DFT results

Formula	Symmetry	System	Functional	Remark	Result
polar orthorhombic hafnium dioxide	Pca2$_1$, #29	gold in an interstitial position, lowest-energy structure on the migration pathway	DFT (PBEsol)	a rival form or path lies close; not checked against measurements	ΔV$_{rel}$ (q = +3, E$_F$ = E$_V$) 22.0 Å3; ΔV$_{rel}$ (q = +3, E$_F$ = E$_C$) 27.5 Å3
P21/c monoclinic phase of Hf$_{0.5}$Zr$_{0.5}$O$_2$ with Ce dopants occupying 6.25% of cation sites	-	in-plane cell vectors of the polar phase's (111) plane scaled by +2% biaxial strain, own orientation of lowest energy, one special quasi-random Hf$_{15}$Zr$_{15}$Ce$_2$O$_{64}$ cell	HSE06 on r2SCAN+rVV10 geometries	not checked against measurements	theoretical energy band gap (counting any defect levels) 4.23 eV
melt-quenched amorphous InGaZnO$_4$ (quench rate 3 K/ps)	-	O atom (bonded to 2 In and 1 Zn at 1.93 to 2.14 Å), quenched structure 5, no defects	HSE06 on r2SCAN geometries	such values missed their lab check; a learned potential made the glass	oxygen-17 quadrupolar coupling C_Q 4.54 MHz
(2×1) Si(001) at zero adsorbate coverage	-	reaction AsH2C(CH3)3(g) → AsHC(CH3)3* + H* (dissociative adsorption) at facing atoms of two dimer rows (bare Si and bare Si), periodic cell with a 2.36 nm² cross section	r2SCAN+rVV10	not checked against measurements	ΔE$_{ads}$ of the pre-reaction complex (negative when bound) -1.52 eV
a-In-Ga-O (cation ratio In:Ga = 1:2)	-	O atom (bonded to 3 Ga; 2.60 Å from the defect) at an O vacancy (charge +2; the missing O was bonded to 1 In and 2 Ga; nearest metals Ga at 1.8 Å, Ga at 2.2 Å, In at 2.7 Å, Ga at 3.5 Å and Ga at 3.5 Å)	HSE06 on r2SCAN geometries	such values missed their lab check; a learned potential made the glass; includes a lasting rearrangement of the glass	oxygen-17 quadrupolar coupling C_Q 6.51 MHz
zinc-blende SiGe	F-43m	interstitial H next to interstitial O, an ordered alloy, charge 0, spin 1/2, about Cs symmetry, nucleus: Si with 4 Ge at 2.38 to 2.40 Å, 2.38 Å from the atom with the most spin	PBEsol on HSE06 geometries	this charge is never the stable one; the isotropic part lacks core polarization	isotropic hyperfine constant a(²⁹Si) -22.0 MHz; axial component b of the ²⁹Si hyperfine tensor (A∥ = a + 2b) -3.03 MHz
CH$_2$CH(CH$_2$)O on Mo(111)	-	-	RPBE//rev-vdW-DF2	the same calculation in rev-vdW-DF2 missed its lab check	formation energy w.r.t. CH$_4$(g) + H$_2$O(g) + H$_2$(g) 2.95 eV
aqueous-phase Si-N cleavage by HF + AcOH in Si(NH$_2$)$_3$-N(SiH$_3$)$_2$ (SiN cluster model)	-	associative reaction path, 1 M etchant as a preformed complex, 3 added explicit waters	LC-ωPBE-D3(BJ)/SMD//B3LYP-D4	this method missed its lab check; probably overstates the barrier, as another protonated group would leave first; another path, with a much lower barrier, may be taken instead; ωB97M-V's Si-N barriers are far below those from measured etch rates	Gibbs energy of activation at 25 °C taken as the largest increase from the reactants or any preceding minimum on or off the reaction path 88.2 kJ/mol; log10(k$_{Eyring}$/s⁻¹) per bond at 25 °C with 1 mol/L pre-associated etchant -2.7
interstitial hydrogen in the subsurface region of stepped Ir(211)	-	areal hydrogen concentration 1.4 nm⁻², lowest-energy configuration with the atom in the first 2.15 Å below the surface	rev-vdW-DF2	-	height of H relative to the top atomic plane of the clean surface -1.68 Å; shortest H–Ir distance 1.76 Å; Bader charge on H -0.06 e
splitting of adsorbed Si$_3$H$_8$ into adsorbed SiH$_3$SiH$_2$SiH$_2$ and one hydrogen adatom on Si-terminated CoSi$_2$(111) with silicon predeposited at an areal density of 16.1 atoms/nm²	-	simulation cell of 1.12 nm² in the surface plane	harmonic transition-state theory on optB88-vdW//rev-vdW-DF2	the same calculation in rev-vdW-DF2 missed its lab check on clean surfaces' barriers	200 °C forward rate constant, log10(k/s⁻¹) 6.1; 300 °C forward rate constant, log10(k/s⁻¹) 7.2; 400 °C forward rate constant, log10(k/s⁻¹) 7.9; base-10 logarithm of the per-site reverse rate constant in s⁻¹ at 300 °C and unit coverages -0.1; log10 of the reactive sticking probability at 300 °C -4.4
β-silicon nitride	P6$_3$/m, #176	platinum in an interstitial position, charge +1, spin 1/2, about Ci symmetry, nucleus: Si with 4 N at 1.71 to 1.77 Å, 2.82 Å from the atom with the most spin, mean of 2 alike	PBEsol on HSE06 geometries	-	Voronoi atomic spin population ρ -0.001 electrons
aluminum nitride	-	platinum-on-aluminum substitution, charge state -3, off-center Pt, free-carrier scattering neglected, defect concentration 1×10²⁰ cm⁻³, directionally averaged	r2SCAN + T-matrix and Boltzmann transport	this method missed its lab check on dopants that give free carriers; the defect's scattering is probably a little low	reduction in lattice thermal conductivity at 300 K 78 %; increase in thermal resistivity at 300 K 10 m K/kW